Computed values

| compound | symmetry | theory | calculated energy band gap [eV] |
|---|---|---|---|
| CaPb(BO3)2 | R-3 | hybrid DFT (HSE06) | 3.63 |